First-principles data

[mBEEF] rock-salt OSr, substitutional Ti impurity at the Sr site, 1 in 16: substitution energy = 2.72 eV
[DFT-HSE06] Ba5CrN5 (C2/m), substitutional As impurity at the N site (site 1 of 3), 1 in 20: substitution energy = -0.71 eV
[DFT-HSE06] Cr3Si-type AlMo3, substitutional Cr impurity at the Mo site, 1 in 24: substitution energy = 1.62 eV
[DFT-HSE06] Ag2AlF6Na (R-3), substitutional Sr impurity at the Na site, 1 in 4 (remark: doubtful: it includes the strain energy of another functional's geometry): substitution energy = -1.21 eV
[DFT-r2SCAN] B2Nb5P (Fmmm), substitutional Bi impurity at the P site, 1 in 4: substitution energy = 4.41 eV
[DFT-PBEsol] B2GaIr5Mg2 (P4/mbm), substitutional Co impurity at the Ir site (4-fold site), 1 in 20: substitution energy = 0.27 eV
[WC] rutile O2Ru, substitutional Ag impurity at the Ru site, 1 in 8 (remark: doubtful: it includes the strain energy of another functional's geometry): substitution energy = 2.89 eV
[DFT-HSE06] Y2PdGa (P4/mmm), Si substituting for Ga, 1 in 8: substitution energy = 0.03 eV